Computed values

crystal; symmetry; case; functional; remark; surface energy σ [J/m²]
(3 1 1) WTa surface; Fd-3m; 5.8 Å thick film; r2SCAN meta-GGA; -; 3.65
(11-20) YLi2RbCl6 surface; R-3; 13.0 Å thick film; r2SCAN+rVV10; -; 0.32
(10-11) Pt2B surface; P6_3/mmc; 4.9 Å thick film; HSE06 hybrid DFT; doubtful: it includes the strain energy of another functional's geometry; 1.09
(0 0 1) NiFe5Hf6 surface; Immm; 13.2 Å thick film; HISS; doubtful: it includes the strain energy of another functional's geometry; 3.05
RbTlS; P3m1; (11-20) surface, 10.7 Å film; BLYP+D3; doubtful: it includes the strain energy of another functional's geometry; 0.41
(0001) Mo5Ta2 surface; R-3m; 19.3 Å thick film; r2SCAN+SOC; doubtful: it includes the strain energy of another functional's geometry; 3.14
(1 0 1) silver tantalate surface; P4/mbm; 4.8 Å thick film; PET-OMAD-S (machine-learned potential); -; 0.59
(0 1 0) ordered Mg0.2Cd0.4Hg0.4Te surface; Imm2; 4.6 Å thick film; HSE06 hybrid DFT; -; 0.17
(1 0 1) NbZrN surface; P4/nmm; 9.1 Å thick film; HSE12s; doubtful: it includes the strain energy of another functional's geometry; 2.75
(1 0 0) InAg4Au surface; C2/m; 13.0 Å thick film; r2SCAN meta-GGA; -; 0.94
(0 1 0) Sn3Ni3Au surface; Cm; 6.0 Å thick film; PET-OMat-S (machine-learned potential); -; 1.07
(10-10) SnAgSc surface; P6_3mc; 3.9 Å thick film; DFT-LDA; doubtful: it includes the strain energy of another functional's geometry; 1.51
(1 0 0) AlPd2 surface; Pnma; 10.8 Å thick film; HSE06 hybrid DFT; doubtful: it includes the strain energy of another functional's geometry; 1.65
(0 1 0) lithium metaplumbate surface; C2/c; 9.3 Å thick film; DFT-LDA; doubtful: it includes the strain energy of another functional's geometry; 1.86
(0 0 1) Pd4ScAs2 surface; P4_2/mnm; 10.0 Å thick film; r2SCAN meta-GGA; -; 1.20
LiYbCu2P2; P-3m1; (10-10) surface, 3.4 Å film; DFT (PBEsol); -; 1.68
(11-20) ZnHgCdTe3 surface; P3m1; 9.0 Å thick film; DFT-LDA; doubtful: it includes the strain energy of another functional's geometry; 0.29
(10-10) Cu3LaGe2 surface; P6_3/mmc; 3.5 Å thick film; DFT-LDA; doubtful: it includes the strain energy of another functional's geometry; 1.45
(0001) Ga2Mg surface; P6_3/mmc; 13.6 Å thick film; optB88-vdW; doubtful: it includes the strain energy of another functional's geometry; 1.10
(11-20) PdRh2Ru surface; R-3m; 8.0 Å thick film; DFT (PBEsol); -; 2.73
Hf4NbC5; I4/m; (100) surface, 7.2 Å film; HSE06 hybrid DFT; doubtful: it includes the strain energy of another functional's geometry; 2.62
(11-20) Sn2NiPd surface; P-3m1; 8.0 Å thick film; HSE06 hybrid DFT; doubtful: it includes the strain energy of another functional's geometry; 1.21
(1 0 0) AgRbI2 surface; I-4m2; 9.0 Å thick film; r2SCAN+SOC; doubtful: it includes the strain energy of another functional's geometry; 0.16
(0 1 0) CdCa2Sb2 surface; Pnma; 9.2 Å thick film; HISS+SOC; doubtful: it includes the strain energy of another functional's geometry; 0.84
ZrMnPt2; I-4m2; (100) surface, 5.9 Å film; DFT (PBEsol); -; 2.39
(10-10) CoKCl3 surface; P6_3/mmc; 11.8 Å thick film; r2SCAN meta-GGA; doubtful: the reference from which the result counts may be unsound; 0.05
Cs4RhO4; I4/m; (100) surface, 12.9 Å film; WC; "not the ground state; doubtful: it includes the strain energy of another functional's geometry"; 0.40
MgPbF6; R-3; (11-20) surface, 13.3 Å film; DFT-LDA; doubtful: it includes the strain energy of another functional's geometry; 0.77
Pt2AgCu4; R3m; (11-20) surface, 5.4 Å film; EAM (force field); -; 1.98
(1 0 0) Ag2YbSi2 surface; I4/mmm; 6.2 Å thick film; PET-OMat-S (machine-learned potential); -; 1.21
BaMgPdAl; R3m; (11-20) surface, 6.7 Å film; HSE06 hybrid DFT; doubtful: it includes the strain energy of another functional's geometry; 0.74
(0 1 0) CoAgF4 surface; Cmmm; 7.2 Å thick film; HSE06 hybrid DFT; not the ground state; 0.12